MgSnGeO5 (C2/c, no. 15) by HSE06 → atomic volume 13 Å^3/atom
Ta2Pt2GaAl (P-4m2, no. 115) by HSE06 → atomic volume 18 Å^3/atom